ZnSc2SnN4 in I-4 (on the lattice of ZnAl2SnN4) was studied in r2SCAN meta-GGA (remark: without LO-TO splitting), where its highest zone-center phonon frequency equals 766 cm⁻¹.
Within DFT-LDA, intermetallic VAu in P4/nmm (remark: doubtful; without LO-TO splitting) is found to have a highest zone-center phonon frequency of 232 cm⁻¹.
magnesium aluminum niobium oxide (Mg4AlNbO8) in F-43m was studied in DFT (PBEsol) (remark: without LO-TO splitting), where its highest zone-center phonon frequency equals 833 cm⁻¹.
Within MACE-MPA-0 (machine-learned potential), Cd5SnS5Te in P3m1 (in the unit cell of Pb5SnS5Te) (remark: without LO-TO splitting) is found to have a highest zone-center phonon frequency of 257 cm⁻¹.